First-principles data

Q: What does r2SCAN+rVV10 give for the reaction GeH4 → GeH3* + H* (with the H going to the surface's O, opening one of the surface's Si-O bonds) on dried a-SiO2 with strained, exposed Si sites and 1.4 free OH/nm² (slab cell with a surface area of 1.45 nm²) (remark: one patch of a glass that a learned potential made; the slab has a lower form)?
A: The H-O distance at the transition state (a bond that the reaction forms) is 1.32 Å, the Ge-Si distance at the transition state (a bond that the reaction forms) is 2.64 Å, the Ge-H distance at the transition state (a bond that the reaction breaks) is 1.81 Å, the O-Si distance at the transition state (a bond that the reaction breaks) is 1.94 Å and the lower bound on the transition state's imaginary frequency is 1084 cm-1.